Computed values

Ta2W in Fmmm, uniaxial [100] strain of +1.5% by LDA → V/N 16.5 Å3/atom
GeSi2O6 in C2, uniaxial [001] strain of -1% by GGA-PBE → V/N 13.6 Å3/atom
Ga3PAs2 in P3m1, +1.5% biaxial strain in (0001), no Poisson relaxation by GGA-PBE → calculated band gap 0.34 eV
Ti2Pt2SiGe in P-4m2 by GGA-PBE (remark: without LO-TO splitting) → highest Γ-point phonon frequency 329 cm-1
Bi2Sb2Se3Te3 in Cm by PBE+D3(BJ) → unit-cell edge length a 19.70 Å, b 4.198 Å, c 7.275 Å, mass density 7.131 g/cm3, nearest-neighbor distance averaged over all atoms 2.916 Å, conventional unit cell angle β 97.46 deg
TaMoO4, sheet, +1.5% biaxial strain in its plane by RPBE → DOS within ~0.2 eV of E_F 0.280 states/eV per atom
LaYAl2O6 in P4/mmm, +2.25% shear strain between [110] and [001] by GGA-PBE → electron effective mass 0.52 mₑ
hcp Mg in P6_3/mmc, biaxial ε_∥ = +3%, (10-10) plane by PBE+D3(BJ) → DOS within ~0.2 eV of E_F 0.414 states/eV per atom, average in-plane stress (σ_xx + σ_yy)/2 (tensile > 0) 2.041 GPa